DFT results

1. wurtzite GaN, Mn substituting for Ga paired with the H interstitial (Mn(Ga)–H(i)), charge +1, spin 2, about Cs symmetry, nucleus: Ga with 4 N at 1.91 to 1.99 Å and 1 Mn at 2.72 Å, 2.72 Å from the atom with the most spin, mean of 2 alike: r2SCAN on HSE06 geometries (remark: the isotropic part lacks core polarization; in a test radical the isotropic part was over 25% off the all-electron value) isotropic ⁶⁹Ga hyperfine coupling a 9.40 MHz, axial ⁶⁹Ga hyperfine coupling b (A∥ = a + 2b) 1.05 MHz